Computed values

- Ta2Ni2Ru (space group P4/mbm): r²SCAN tantalum 5d occupation number per atom 4.0, centroid of the occupied Ta 5d PDOS (EF = 0) -2.80 eV, nickel 3d occupation number per atom 8.7, centroid of the occupied Ni 3d PDOS (EF = 0) -2.70 eV, ruthenium 4d occupation number per atom 7.3, centroid of the occupied Ru 4d PDOS (EF = 0) -2.13 eV
- Li10PbSi2O10 (space group C2/m): r²SCAN oxygen 2p occupation number per atom 5.3, band center ε_2p − E_VBM of occupied O states -2.35 eV
- CaScMg2Au4 (space group R-3m): r²SCAN scandium 3d occupation number per atom 2.0, centroid of the occupied Sc 3d PDOS (EF = 0) -2.54 eV, gold 5d occupation number per atom 9.8, centroid of the occupied Au 5d PDOS (EF = 0) -4.90 eV
- Ac3Ni2ScO9 (space group P-3m1): r²SCAN+U nickel 3d occupation number per atom 8.0, centroid of the occupied Ni 3d PDOS (EF = 0) -3.54 eV, scandium 3d occupation number per atom 1.2, centroid of the occupied Sc 3d PDOS (EF = 0) -3.31 eV, actinium 6d occupation number per atom 1.0, centroid of the occupied Ac 6d PDOS (EF = 0) -3.09 eV
- Ti8SnBi2 (space group C2/m): r²SCAN titanium 3d occupation number per atom 3.0, centroid of the occupied Ti 3d PDOS (EF = 0) -1.29 eV, tin 5s occupation number per atom 1.4, centroid of the occupied Sn 5s PDOS (EF = 0) -8.25 eV, tin 5p occupation number per atom 3.2, centroid of the occupied Sn 5p PDOS (EF = 0) -3.10 eV
- Co5Zn2SiB2 (space group P4/mbm): r²SCAN boron 2p occupation number per atom 2.8, centroid of the occupied B 2p PDOS (EF = 0) -4.97 eV
- SrCu6Si2 (space group P4/mmm): r²SCAN copper 3d occupation number per atom 9.8, centroid of the occupied Cu 3d PDOS (EF = 0) -3.19 eV, silicon 3p occupation number per atom 3.5, centroid of the occupied Si 3p PDOS (EF = 0) -3.18 eV
- Y3PdAl3Si2 (space group P-62m): r²SCAN silicon 3p occupation number per atom 3.0, centroid of the occupied Si 3p PDOS (EF = 0) -3.09 eV